First-principles data

[HSE06 + one-dimensional multiphonon theory] zinc-blende gallium arsenide, interstitial Ir atom (Ir(i)), total magnetic moment 1 μB for q = +2 and 2 μB for q = +1 (remark: the spin is unsure; from an extrapolated curve; such values missed their lab check badly, and real capture can be far faster): direct NMP hole capture cross section, 300 K, charge state +1 = 2.3e-15 cm², direct NMP hole capture cross section, 150 K, charge state +1 = 1.5e-15 cm², direct NMP hole capture cross section, 450 K, charge state +1 = 2.5e-15 cm², direct multiphonon hole capture coefficient at room temperature for the defect in charge state +1 = 3.6e-08 cm³/s, apparent activation energy E_σ for hole capture at charge +1, from the cross-section near 300 K = 0.01 eV
[ωB97X-D3(BJ)] gas-phase oxidative addition Ru(CH3)Cp(CO) + SiH2Cl2 → RuH(SiHCl2)(CH3)Cp(CO) (remark: the bond is only partly broken in the product): Δ_rS(298 K, 1 bar) = -195.5 J/(mol K), ΔZPE_rxn = 13.0 kJ/mol
[r2SCAN+rVV10//rev-vdW-DF2] zirconium trialuminide (#139), (101)-oriented surface, outer planes as cut: Al/Zr/Al/Al at depths of 0.0/0.5/1.0/1.5 Å, axes: 4.0 × 4.0 × 17.3 Å (remark: not checked against measurements): workfunction = 4.38 eV [expt.: ZrAl3 (phase not stated): work function 3.31 eV (1400 K, approximate)]
[BEEF-vdW on rev-vdW-DF2 geometries] bare m-HfO2(-111) surface, ordered monolayer of the amine C10H6F17N (R-NH2 → RNH2*, R = 1H,1H,2H,2H-perfluorodecyl), 3.44 molecules per square nanometre, with 3 in the computational cell (remark: not checked against measurements): energy of reaction per attached molecule starting from the unfunctionalised substrate and the gas (negative if downhill) = -1.64 eV